Simulation summary

| Crystal | Symmetry | Method | Result |
|---|---|---|---|
| TiZrBa2N4 | P4mm, tetragonal | DFT-r2SCAN | energy above hull (E_hull) 8 meV per atom; cohesive energy 5.72 eV per atom; D_calc 5.70 g/cc |
| PuCe2Sr3N6 | C2/m, monoclinic | DFT-r2SCAN | mean Bader charge on strontium atoms 1.43 e; mean Bader charge on cerium atoms 1.98 e; mean Bader charge on plutonium atoms 2.02 e; mean Bader charge on nitrogen atoms -1.71 e |
| HfTi3Zn2 | P4mm | DFT-r2SCAN | absorption cross section per particle volume (C_abs/V) for a small sphere immersed in water, 400 to 700 nm 14 μm²/μm³; absorption cross section per particle volume (C_abs/V) for a small sphere immersed in water, 700 to 1350 nm 4.2 μm²/μm³ |
| C10H11N3O4 | P-1, triclinic | r²SCAN+rVV10 | electron DOS mass m_de 10 m_0; N_C (300 K) 8e+20 cm^-3; energy separation to the next conduction band 0.00 eV; effective mass of holes 13 m_0; density of states effective mass of holes 9.8 m_0; effective density of states for holes at T = 300 K 7.7e+20 cm^-3 |